Within r²SCAN+rVV10, a C atom (bonded to 3 H and Al; one of 2 alike) of intact adsorbed AlMe2(OiPr) on SiO2 (amorphous, Si-CH3 coverage 4.1 nm⁻²) (surface coverage 0.69 nm⁻²) (remark: one small patch, and a learned potential made the glass) is found to have a r(C-H) of 1.09 Å, a r(C-Al) of 1.92 Å and a vertical distance above the highest heavy atom of the adsorbate-free surface of -1.0 Å.